First-principles data

## Cd2SSe (Pmmn), (001) surface, 7.8 Å film
PBEsol results
N(E) within ~0.2 eV of E_F: 0.086 states/eV per atom

## SrRuAgP (P4/nmm)
r2SCAN+rVV10 results
N(E) within ~0.2 eV of E_F: 0.444 states/eV per atom

## intermetallic CoPt₄Ni₄ (100) surface (I4/mmm), 11.9 Å thick layer
HSE06 results
N(E) within ~0.2 eV of E_F: 0.281 states/eV per atom
near-E_F spin polarization: -15.60 %
max. atomic spin moment m_s: 2.458 μ_B

## niobium palladium silicide (Nb₂PdSi₂) (P4/mbm), (100) facet, 9.6 Å thick layer
PBEsol results
N(E) within ~0.2 eV of E_F: 0.800 states/eV per atom

## CaIrCoSi2 (I-4m2), (100) surface, 7.9 Å film
HSE06 results
N(E) within ~0.2 eV of E_F: 0.368 states/eV per atom

## palladium nickel fluoride (PdNiF₂) (R3̄m)
HSE06 results
N(E) within ~0.2 eV of E_F: 0.256 states/eV per atom
near-E_F spin polarization: -73.68 %
max. atomic spin moment m_s: 1.692 μ_B

## intermetallic Ta₆VFe (100) surface (I4/mmm), 4.5 Å thick layer
HSE06 results
N(E) within ~0.2 eV of E_F: 1.060 states/eV per atom

## intermetallic WMn₂Ga (P4/mmm)
PBEsol results
N(E) within ~0.2 eV of E_F: 0.895 states/eV per atom
mean carrier speed at the Fermi energy: 2.021 10⁵ m/s
near-E_F spin polarization: -49.23 %
arithmetic mean of the Voigt and Reuss shear moduli: 121.8 GPa
Hill-averaged Young's modulus: 313.3 GPa
single-crystal elastic constant C11: 411.0 GPa

## intermetallic Au₃Ag₄In₂ (100) surface (C2/m), 8.8 Å thick layer
HSE06 results
remark: doubtful
N(E) within ~0.2 eV of E_F: 0.311 states/eV per atom

## intermetallic PtCu₃ (P6₃/mmc)
r2SCAN results
N(E) within ~0.2 eV of E_F: 0.340 states/eV per atom

## barium silver silicide (BaAgSi) (P6₃/mmc), (112̄0) facet, 8.7 Å thick layer
MS0 results
N(E) within ~0.2 eV of E_F: 0.780 states/eV per atom

## calcium tantalum germanide (CaTaGe) (P4/nmm), (101) facet, 7.2 Å thick layer
LDA results
N(E) within ~0.2 eV of E_F: 0.828 states/eV per atom